- ZnInON (Pca21): r2SCAN+rVV10 (remark: no self-trapped carrier was found) hole self-trapping energy 0.00 eV
- C4 Ta3 Zr1 (C2/m, no. 12): DFT-r2SCAN average volume per atom 11.5 Å3/atom